Computed values

1. amorphous InGaZnO4 (cooled at 3 K/ps), Zn atom (bonded to 4 O; 3.17 Å from the defect) at an O vacancy holding two H (charge +2; as one H on metal and a hydroxyl; the missing O was bonded to 1 In, 1 Ga and 2 Zn; nearest metals Ga at 1.9 Å, Zn at 2.1 Å, Zn at 2.5 Å, In at 2.6 Å and Ga at 3.5 Å): HSE06 on r²SCAN geometries (remark: such values missed their lab check; a learned potential made the glass; includes a lasting rearrangement of the glass) quadrupole coupling C_Q of ⁶⁷Zn -33.9 MHz